Computed values

TiSeI (space group No. 11) (double counting: following, kelvin: 600) was studied in PBEsol+DMFT at 600 K, paramagnetic, where its paramagnet's gap by DMFT equals 0.0 eV, its mass enhancement by DMFT equals 1.5, its electronic heat capacity coefficient γ by DMFT, per formula unit equals 8.3 mJ/(mol K²), its paramagnet's largest lasting local moment along one axis by DMFT equals 0.4 μB and its largest instantaneous local moment along one axis by DMFT equals 1.56 μB. Within r2SCAN meta-GGA, Ca$_{2}$CoNi$_{2}$Rh (space group No. 12) is found to have a density of 6.24 g/cm³, an energy above competing phases of 52 meV/atom, a cohesive energy of 4.11 eV/atom and a states at Fermi level of 0.64 per eV per atom. Li$_{4}$RuO$_{4}$ (space group No. 12) was studied in r2SCAN meta-GGA, where its net moment equals 0.00 μB/atom. LuUB$_{8}$ (space group No. 65) was studied in r2SCAN meta-GGA, where its net moment equals 0.00 μB/atom. KTlGa$_{2}$O$_{4}$ (space group No. 148) was studied in r2SCAN meta-GGA, where its energy of formation equals -1.80 eV/atom. Within HSE06 hybrid DFT, TlRa$_{2}$PaO$_{6}$ (space group No. 148) is found to have a computed band gap of 3.98 eV. Within r2SCAN meta-GGA, MnVO$_{4}$ (space group No. 14) is found to have a density of 4.93 g/cm³, a cohesive energy of 5.54 eV/atom and a states at Fermi level of 0.138 per eV per atom. Na2SO4 (space group Fd-3m) was studied in HSE06 hybrid DFT, where its computed band gap equals 6.68 eV. Within r2SCAN meta-GGA, Na2MnO3 (space group C2/m) is found to have a net moment of 0.00 μB/atom. Within a learned potential, on a structure that the potential relaxed and DFT didn't, Na$_{3}$MgNbO$_{5}$ (space group No. 1) is found to have a volume by a learned potential, on a structure that it relaxed and DFT didn't of 11.56 Å³ per atom, a formation energy by a learned potential, on a structure that it relaxed and DFT didn't of -2.479 eV per atom and an energy above rivals by a learned potential, on a structure that it relaxed and DFT didn't of 108 meV per atom. Within DFT (PBEsol), Ce$_{2}$Mn$_{2}$Cu$_{6}$Zn$_{9}$ (space group No. 166) is found to have a log10 of the Kondo temperature in K of 2.5, a share of the time for which Ce's 4f shell is empty, in the Kondo model of 10 % and a mean strength of the 4f shell's mixing over the 3 eV below the Fermi level of 78 meV. Li$_{5}$Mn$_{3}$O$_{8}$ (space group No. 12) was studied in r²SCAN+U, where its volume equals 8.5 Å³/atom. Sr$_{2}$RuH$_{6}$ (space group No. 225) was studied in DFT (PBE), where its net moment equals 0.00 μB/atom. Within r²SCAN+U, LiMn$_{2}$F$_{6}$ (space group No. 102) is found to have a volume of 11.8 Å³/atom. Na$_{2}$TeBr$_{6}$ (space group No. 162) was studied in HSEsol, where its net moment equals 0.00 μB/atom. AlCrO2(OH)2 (space group Pmc21) was studied in DFT (PBE), where its largest atomic moment equals 2.32 μB, its magnetisation equals 0.00 T and its lead of parallel spins over the best other order equals -49 meV per magnetic atom.